DFT results

| Crystal | Space group | Theory | Formation energy [eV/atom] |
|---|---|---|---|
| PtK<sub>2</sub>Se<sub>2</sub> | Immm, orthorhombic | rev-vdW-DF2 | -0.93 |
| W<sub>3</sub>Mn<sub>4</sub>O<sub>13</sub> | P-43m, cubic | DFT (PBE) | -1.82 |